We ran r2SCAN+rVV10 on a free-standing 2D crystal of hexagonal gallium monosulfide (1 layer) and found that its hole mass (harmonic mean over directions) is 3.256 m_e. We ran PBEsol on Li4ZnCdCl8 [F-43m] (remark: doubtful) and found that its hole mass (harmonic mean over directions) is 1.051 m_e. When GaAl5Sb4As2 [Pm] is calculated with r2SCAN, the hole mass (harmonic mean over directions) is 0.203 m_e and the energy of mixing from GaAl5As6 and GaAl5Sb6 in the Pmm2 structure is 19.14 meV/atom. When Ag4AlGa3Se4Te4 [C2] is calculated with PBE, the hole mass (harmonic mean over directions) is 0.160 m_e.